Simulation summary

We ran r²SCAN+rVV10 on Ru5 cluster adsorbed on monolayer MoTe₂ (energetically best arrangement flat on the substrate) (remark: the flat form isn't level) and found that its min. d(Ru–Ru), intracluster is 2.30 Å, its shortest distance to a surface Te atom is 2.43 Å, its cluster charge by Bader (QTAIM) partitioning is -0.32 e, its Σm_Hirshfeld over the cluster atoms (spin only) is 2.0 μ_B and its metal–support adhesion energy of the whole cluster, with the free cluster held in its adsorbed shape (positive if bound) is 6.52 eV.